Crystal & Space group & Functional & Remark & Minimum first-shell distance around Sb [Å] \\
\hline
InSb & Cmcm & DFT-r2SCAN & doubtful: the k-mesh, or the interpolation on it, may be too coarse & 2.850 \\